Calculated properties

formula	symmetry	theory	heat of formation [eV per atom]
CsBa2PuO6	P21/c	r2SCAN meta-GGA	-2.72